First-principles data

| formula | space group | system | functional | remark | conduction-band effective mass [mₑ] |
|---|---|---|---|---|---|
| SrHfN2 | No. 129 | under 20 GPa | GGA-PBEsol | doubtful | 0.25 |